First-principles data

ordered CdSe0.1S0.1Te0.8 [Pm, monoclinic] / PET-MAD-S 1.6 (machine-learned potential) / atomic volume 33.5 Å3/atom
Li$_2$O$_6$SbTa [R$\bar{3}$] / DFT-PBE / a-axis lattice constant 5.213 Å / lattice parameter c 13.76 Å / mass density 6.344 g/cm^3 / average nearest-neighbor distance ⟨d$_{NN}$⟩ 1.980 Å / minimum interatomic distance 1.975 Å
BiGe$_2$SbTe$_5$ [Cm] / HSE06@PBE / calculated electronic band gap 0.48 eV
vanadium tantalum carbide (VTaC$_2$) [P4/mmm], (110) surface plane, 4.4 Å film / DFT-PBEsol (remark: doubtful: it includes the strain energy of another functional's geometry) / specific surface energy 1.86 J m⁻²
Mg2GeSiN4 [Pc], Bi substituting for Ge, 1 in 4 / DFT-PBEsol / total magnetization of the cell 0.999 μB / largest local magnetic moment (spin contribution) 0.192 μB
zincblende GeSi, neutral H at an interstitial site ($\mathrm{H_{i}}$), 54-atom cell, Ge-rich / DFT-r2SCAN (remark: doubtful: it includes the strain energy of another functional's geometry) / formation energy E$_f$ 1.57 eV
Li-Y-Hf-Zr compound LiYHfZr [P3m1], Ta incorporated on the Hf sublattice ($\mathrm{Ta_{Hf}}$), 25% Ta / DFT-PBEsol / a-axis lattice constant 3.193 Å / lattice parameter c 10.57 Å / mean dopant-site bond length (CN = 12) 3.116 Å / relative change in volume per atom -1.967 %
C40 niobium disilicide, (0001) surface plane, 4.4 Å film / DFT-PBEsol / average nearest-neighbor distance ⟨d$_{NN}$⟩ 2.552 Å / distance between the top and bottom atomic planes of the slab 2.332 Å / minimum interatomic distance 2.552 Å
AlB2 [P6/mmm], (10-11) surface, 12.2 Å film / WC (remark: doubtful: it includes the strain energy of another functional's geometry) / specific surface energy 1.67 J m⁻²
indium aluminum gallium nitride (In$_4$AlGa$_3$N$_8$) [Pm] / SevenNet-0 (machine-learned potential) / compression modulus 150 GPa
ZrBr3 [P63/mcm], neutral Zr vacancy, 24-atom cell / PBE+D3(BJ) (remark: doubtful: the average over energy may be far from the value at the Fermi level itself, and can even change the other way) / N(E) within ~0.4 eV of E$_F$ 0.025 states/eV per atom
AsCa$_2$Mg$_4$N$_3$ [P1], La incorporated on the Ca sublattice ($\mathrm{La_{Ca}}$) (5-fold site), 1 in 6 / DFT-r2SCAN / a-axis lattice constant 3.837 Å / unit-cell edge length b 6.504 Å / lattice parameter c 7.383 Å / mean dopant-site bond length (CN = 5) 2.822 Å / relative change in volume per atom 5.080 %
Tl [P63/mmc], (0001) surface, 8.3 Å film / DFT-PBE / WF 3.61 eV [lab value: Tl (P63/mmc): work function = 4.02 eV]
titanium niobium oxide (TiNbO$_4$) [I$\bar{4}$m2] / DFT-r2SCAN / magnetization M 0.13 Bohr magnetons per atom
cubic lead fluoride, (111) surface plane, 6.9 Å film / HSE06@PBE / calculated electronic band gap 5.81 eV [lab value: bulk PbF2 (cubic, Fm-3m): band gap = 5.0 eV]
γ′-GaNi$_3$, (111) surface plane, 4.1 Å film / WC (remark: doubtful: it includes the strain energy of another functional's geometry) / specific surface energy 1.93 J m⁻²
strontium calcium germanide (SrCaGe) [Pnma], (001) surface plane, 13.8 Å film / DFT-PBE / specific surface energy 0.61 J m⁻²
Li$_3$Sb (lithium antimonide) [P6$_3$/mmc], (11$\bar{2}$0) surface plane, 6.8 Å film / DFT (LDA) / electron affinity (EA) 3.53 eV [lab value: Li3Sb (hexagonal, P63/mmc): electron affinity = 2.9 eV (n-type)]
Co-Al compound CoAl$_2$ [P$\bar{3}$m1], (11$\bar{2}$0) surface plane, 4.1 Å film / DFT-PBEsol / average nearest-neighbor distance ⟨d$_{NN}$⟩ 2.377 Å / distance between the top and bottom atomic planes of the slab 2.925 Å / minimum interatomic distance 2.198 Å
gallium aluminum phosphide (GaAl$_2$P$_3$) [P3m1], (11$\bar{2}$0) surface plane, 5.8 Å film / DFT-PBE / ionization potential 5.58 eV
Ni-Al compound Ni$_3$Al$_4$ [C2/m] / BLYP (remark: doubtful: it includes the strain energy of another functional's geometry) / formation energy per atom -0.47 eV atom⁻¹
magnesium aluminum boride (MgAlB$_4$) [Immm], neutral Mg vacancy ($\mathrm{V_{Mg}}$), 24-atom cell, from the pure elements / DFT-PBEsol / formation energy E$_f$ 2.18 eV
zirconium molybdenum sulfide (ZrMoS$_4$) [P$\bar{6}$m2], Bi incorporated on the Mo sublattice ($\mathrm{Bi_{Mo}}$), 1 in 4 / DFT (LDA) (remark: doubtful: it includes the strain energy of another functional's geometry) / energy of substitution 4.05 eV
titanium iridium silicide (TiIrSi$_2$) [Pmc2$_1$] / DFT-r2SCAN / formation energy per atom -0.55 eV atom⁻¹